crystal & system & theory & remark & result \\
\hline
fluorinated m-ZrO$_{2}$(-111), F areal density 18.0 × 10¹⁴ cm⁻² & reaction ZrBr2* + F* + SiBr4(g) → ZrBr3* + SiFBr3(g) at a top Zr atom (originally bonded to 6 F; already out on the surface, 6.4 Å from its lattice site), 1.33 nm² cell of a rebuilt version of the surface & rev-vdW-DF2//r2SCAN+rVV10 & not checked against measurements; the surface has many rebuilt forms, and lower ones may exist; the surface is metastable, as it has a lower form & reaction energy ΔE for taking up the ligand -0.22 eV \\
baddeleyite-type hafnium oxide & $\mathrm{F_{O}}$-$\mathrm{Nb_{Hf}}$ pair, charge +1, spin 1/2, on the O site with 3 Hf at a mean 2.08 Å, about C1 symmetry, nucleus: Nb with 6 O at 1.99 to 2.21 Å and 1 F at 2.22 Å, part of the defect and with the most spin & r2SCAN on HSE06 geometries & not checked against measurements & eQV_zz/h of the ⁹³Nb nucleus 92.0 MHz \\